1. MgCd₅S₆ (Cm, no. 8), -3.6% biaxial strain parallel to (010): DFT (PBEsol) (remark: doubtful) ε_s 8.9
2. Ge₂Si (P3̄m1, no. 164): sX-LDA computed lowest direct band-gap energy E_dir 0.788 eV